EuMnO3 (space group Pnma) was studied in r2SCAN, where its crystal elongation from the Wulff construction equals 1.01, its ECS flatness equals 1.02, its area fraction of the dominant facet family in the Wulff shape equals 57 %, its average surface energy γ$_{avg}$ of the Wulff particle equals 1.234 J m⁻², its 5 nm particle formation energy equals -2.643 eV/atom and its Wulff crystal sphericity equals 0.94.
The (105) surface of Hf2Ta2Rh (space group I4/mmm) was studied in r2SCAN, where its specific surface energy equals 2.19 J m⁻².
Within the study of a defect (r2SCAN, along one configuration coordinate), a Si-for-S substitution in Cd$_4$ZnS$_5$ (space group #160) is found to have a full width at half-maximum (FWHM) of the defect-related PL band at 300 K of 0.45 eV and a Huang-Rhys factor of the defect of 29.7.
GdNi$_3$ (0001) (space group #166) was studied in r2SCAN, where its work function equals 3.05 eV.